DFT-PBE run on KCdCO3F (P-6m2, No. 187) finished: lowest optical phonon at the zone centre (negative if imaginary) = -233.3 cm⁻¹, mean electronic relative permittivity = 2.778, long-wavelength refractive index (mean over directions) = 1.667
DFT-PBE run on BAlAs2 (P-4m2, No. 115) finished: lowest optical phonon at the zone centre (negative if imaginary) = 122.7 cm⁻¹